Computed values

At the PBEsol level, Ru2Mn2Ti2ZrHf in P-4m2 shows a density ρ of 9.542 g/cc, an avg. NN distance rNN of 2.673 Å, an avg. distance from Zr to its 8 NNs of 2.678 Å and an avg. distance from Hf to its 8 NNs of 2.672 Å.
At the r2SCAN level, Zr6SeS3 in Amm2 shows a density ρ of 5.932 g/cc, an avg. NN distance rNN of 2.656 Å, an a of 5.058 Å, a unit-cell parameter b of 5.063 Å, a c of 15.79 Å and an avg. distance from Se to its 5 NNs of 2.739 Å.
According to r2SCAN, Mo5Ti2Ta2 in Fmm2 has a density ρ of 10.65 g/cc, an avg. NN distance rNN of 2.687 Å, an a of 4.565 Å, a unit-cell parameter b of 13.43 Å, a c of 9.543 Å and an avg. distance from Ti to its 14 NNs of 2.959 Å.
According to HSE06, Na2KCsTeSe in Pm has a density ρ of 3.370 g/cc, an avg. NN distance rNN of 3.206 Å, an a of 9.658 Å, a unit-cell parameter b of 5.036 Å, a c of 9.659 Å and a lattice angle β of the conventional cell of 117.0 °.
At the r2SCAN level, NbTe4 in P4/mcc shows a density ρ of 6.631 g/cc, an avg. NN distance rNN of 2.900 Å, an a of 6.599 Å, a c of 6.938 Å and an avg. distance from Nb to its 8 NNs of 2.900 Å. As measured, it has a = 6.499, c = 6.837 Å (tP10 subcell, subcell of the true structure).
According to PBEsol, CsRbPuO2Br4 in Cm has a density ρ of 4.866 g/cc, an avg. NN distance rNN of 2.592 Å, an a of 12.02 Å, a unit-cell parameter b of 7.850 Å, a c of 5.986 Å and a lattice angle β of the conventional cell of 100.4 °.
According to r2SCAN, TiZrO4 in P4/nbm has a density ρ of 5.320 g/cc, an avg. NN distance rNN of 1.923 Å, an a of 5.094 Å, a c of 4.886 Å and an avg. distance from Zr to its 8 NNs of 2.202 Å. When TiZrO4 (orthorhombic, Pbcn) is measured, the density is 5.15 g/cm³ (theoretical density from unit cell).
According to r2SCAN, Ru3Co3Ge2Si in P-62m has a density ρ of 9.346 g/cc, an avg. NN distance rNN of 2.463 Å, an a of 6.772 Å, a c of 2.923 Å, an avg. distance from Ru to its 12 NNs of 2.663 Å and an avg. distance from Co to its 12 NNs of 2.683 Å.
According to r2SCAN, Ga2Al2CoRuSc3 in Pm has a density ρ of 5.452 g/cc, an avg. NN distance rNN of 2.601 Å, an a of 7.251 Å, a unit-cell parameter b of 3.236 Å, a c of 7.275 Å and a lattice angle β of the conventional cell of 119.4 °.
At the r2SCAN level, Al4Pd2Sc3 in P-6 shows a density ρ of 4.712 g/cc, an avg. NN distance rNN of 2.666 Å and an avg. distance from Al to its 4 NNs of 2.681 Å.
According to r2SCAN, AlIn5N3As3 in P31m has a density ρ of 5.893 g/cc, an avg. NN distance rNN of 2.233 Å, an a of 6.576 Å, a c of 6.531 Å and a ⟨dNN⟩ for In of 2.258 Å.
According to PBEsol, Ru3FeP4 in C2 has a density ρ of 7.776 g/cc, an avg. NN distance rNN of 2.315 Å, an a of 5.843 Å, a unit-cell parameter b of 6.633 Å, a c of 5.916 Å and a lattice angle β of the conventional cell of 115.9 °.
According to r2SCAN, NbRb2I6 in Fm-3m has a density ρ of 4.478 g/cc, an avg. NN distance rNN of 3.084 Å, an a of 11.50 Å and an avg. distance from Rb to its 12 NNs of 4.066 Å.
At the r2SCAN level, Ir2ZrHfSb2 in P-42m shows a density ρ of 11.54 g/cc, an avg. NN distance rNN of 2.741 Å, an a of 6.430 Å, a c of 6.248 Å, an avg. distance from Hf to its 4 NNs of 2.731 Å and an avg. distance from Zr to its 4 NNs of 2.758 Å.
According to HSE06, Ag4ZnMgSi2S8 in Amm2 has a density ρ of 4.043 g/cc, an avg. NN distance rNN of 2.276 Å, an a of 7.606 Å, a unit-cell parameter b of 7.598 Å, a c of 11.85 Å and an avg. distance from Mg to its 4 NNs of 2.460 Å.
At the r2SCAN level, In2ZnPdIr2Ti2Hf in Amm2 shows a density ρ of 11.47 g/cc, an avg. NN distance rNN of 2.625 Å, an a of 3.130 Å, a unit-cell parameter b of 13.19 Å, a c of 7.431 Å and an avg. distance from Ti to its 13 NNs of 2.953 Å.
At the r2SCAN level, Cu4WNb3Ti4 in I4mm shows a density ρ of 8.263 g/cc, an avg. NN distance rNN of 2.666 Å, an a of 4.518 Å, a c of 17.89 Å, an avg. distance from W to its 14 NNs of 2.941 Å and an avg. distance from Nb to its 14 NNs of 2.951 Å.
At the r2SCAN level, Cu6PtPdCd2Mg2 in R3m shows a density ρ of 8.880 g/cc, an avg. NN distance rNN of 2.609 Å, an a of 4.892 Å, a c of 25.88 Å, an avg. distance from Mg to its 16 NNs of 2.978 Å and an avg. distance from Cd to its 16 NNs of 2.979 Å.
According to r2SCAN, Al5As3PSb in Cm has a density ρ of 3.613 g/cc, an avg. NN distance rNN of 2.446 Å, an a of 21.07 Å, a unit-cell parameter b of 4.053 Å, a c of 5.730 Å and a lattice angle β of the conventional cell of 105.8 °.
According to r2SCAN, Cd8SO4SeTe2 in Pm has a density ρ of 6.208 g/cc, an avg. NN distance rNN of 2.343 Å, an a of 8.483 Å, a unit-cell parameter b of 4.168 Å, a c of 10.06 Å and a lattice angle β of the conventional cell of 90.14 °.
At the HSE06 level, Ba5Se3STe in Imm2 shows a density ρ of 4.844 g/cc, an avg. NN distance rNN of 3.279 Å, an a of 4.703 Å, a unit-cell parameter b of 6.696 Å, a c of 23.59 Å and an avg. distance from Se to its 6 NNs of 3.328 Å.
According to HSE06, K2TeBr4 in I4/mmm has a density ρ of 3.307 g/cc, an avg. NN distance rNN of 2.964 Å, an a of 7.786 Å, a c of 8.703 Å and a ⟨dNN⟩ for Br of 2.746 Å.
At the r2SCAN level, HgInAu4Ag2Mg4 in P2/m shows a density ρ of 10.71 g/cc, an avg. NN distance rNN of 2.778 Å, an a of 5.782 Å, a unit-cell parameter b of 4.683 Å, a c of 8.112 Å and a lattice angle β of the conventional cell of 90.49 °.
At the r2SCAN level, Mg4Ag4BiSb3 in I4mm shows a density ρ of 6.771 g/cc, an avg. NN distance rNN of 2.914 Å, an a of 6.260 Å, a c of 13.80 Å, an avg. distance from Bi to its 9 NNs of 3.049 Å and an avg. distance from Sb to its 9 NNs of 3.015 Å.